Cs$_{2}$LiBiO$_{3}$ (No. 11) / Boltzmann equation in r2SCAN / off-diagonal share of the lattice thermal conductivity at 300 K from r2SCAN Boltzmann transport: 19.00 % / κ$_{L}$,max/κ$_{L}$,min at 300 K (r2SCAN, BTE): 2.20 / lattice contribution to the thermal conductivity along the least conducting axis at 300 K, calculated by solving the BTE with the r²SCAN functional: 0.53 W/mK / r2SCAN Boltzmann-equation mean phonon linewidth relative to frequency at 300 K: 5.80 % / avg. lattice thermal conductivity (LTC) at 300 K with the r2SCAN meta-GGA: 0.78 W/mK
LaAgO$_{2}$ (No. 166) / Boltzmann equation in r2SCAN / off-diagonal share of the lattice thermal conductivity at 300 K from r2SCAN Boltzmann transport: 1.36 % / κ$_{L}$,max/κ$_{L}$,min (r2SCAN, 300 K): 1.2 / κ$_{lat}$ along the lowest-conductivity axis (T = 300 K, r²SCAN): 7.79 W/mK / mean relative phonon linewidth at 300 K (r2SCAN): 2.7 % / orientation-averaged phonon thermal conductivity at 300 K from r²SCAN Boltzmann transport calculations: 8.31 W/mK
GdSiBO$_{5}$ (No. 144) / Boltzmann equation in r2SCAN / off-diagonal share of the lattice thermal conductivity at 300 K from r2SCAN Boltzmann transport: 11.15 % / r2SCAN Boltzmann-equation mean phonon linewidth relative to frequency at 300 K: 1.71 %
Al2Si2O7 (Fdd2) / Boltzmann equation in r2SCAN / off-diagonal share of the lattice thermal conductivity at 300 K from r2SCAN Boltzmann transport: 3.24 % / κ$_{L}$,max/κ$_{L}$,min at 300 K (r2SCAN, BTE): 1.43 / κ$_{lat}$ along the lowest-conductivity axis (T = 300 K, r²SCAN): 18.2 W/mK / r2SCAN Boltzmann-equation mean phonon linewidth relative to frequency at 300 K: 0.82 % / orientation-averaged phonon thermal conductivity at 300 K from r²SCAN Boltzmann transport calculations: 21.72 W/mK
Hf$_{2}$Ti$_{3}$GeO$_{12}$ (No. 7) / Boltzmann equation in r2SCAN / off-diagonal share of the lattice thermal conductivity at 300 K from r2SCAN Boltzmann transport: 31.00 % / κ$_{L}$,max/κ$_{L}$,min at 300 K (r2SCAN, BTE): 1.62 / lattice contribution to the thermal conductivity along the least conducting axis at 300 K, calculated by solving the BTE with the r²SCAN functional: 2.10 W/mK / mean relative phonon linewidth at 300 K (r2SCAN): 2.5 % / avg. lattice thermal conductivity (LTC) at 300 K with the r2SCAN meta-GGA: 2.64 W/mK
SrIr2P2 (P3221) / Boltzmann equation in r2SCAN / off-diagonal share of the lattice thermal conductivity at 300 K from r2SCAN Boltzmann transport: 2.00 % / κ$_{L}$,max/κ$_{L}$,min at 300 K (r2SCAN, BTE): 1.74 / lattice contribution to the thermal conductivity along the least conducting axis at 300 K, calculated by solving the BTE with the r²SCAN functional: 5.40 W/mK / r2SCAN Boltzmann-equation mean phonon linewidth relative to frequency at 300 K: 0.80 % / avg. lattice thermal conductivity (LTC) at 300 K with the r2SCAN meta-GGA: 6.7 W/mK
La$_{3}$GaO$_{6}$ (No. 36) / Boltzmann equation in r2SCAN / off-diagonal share of the lattice thermal conductivity at 300 K from r2SCAN Boltzmann transport: 11.48 % / κ$_{L}$,max/κ$_{L}$,min at 300 K (r2SCAN, BTE): 1.65 / κ$_{lat}$ along the lowest-conductivity axis (T = 300 K, r²SCAN): 2.50 W/mK / r2SCAN Boltzmann-equation mean phonon linewidth relative to frequency at 300 K: 2.58 % / orientation-averaged phonon thermal conductivity at 300 K from r²SCAN Boltzmann transport calculations: 3.23 W/mK
ordered Ga$_{0.75}$Al$_{0.25}$N (No. 8) / Boltzmann equation in r2SCAN / off-diagonal share of the lattice thermal conductivity at 300 K from r2SCAN Boltzmann transport: 0.07 % / κ$_{L}$,max/κ$_{L}$,min at 300 K (r2SCAN, BTE): 1.31 / κ$_{lat}$ along the lowest-conductivity axis (T = 300 K, r²SCAN): 121 W/mK / r2SCAN Boltzmann-equation mean phonon linewidth relative to frequency at 300 K: 0.30 % / orientation-averaged phonon thermal conductivity at 300 K from r²SCAN Boltzmann transport calculations: 139.73 W/mK